DFT results

Au2In2SnSb (R3m) / r²SCAN / out-of-plane (c-axis) ρλ product 16.28 10⁻¹⁶ Ω m²
Pt3Te2 (R32) / r²SCAN / out-of-plane (c-axis) ρλ product 23.76 10⁻¹⁶ Ω m²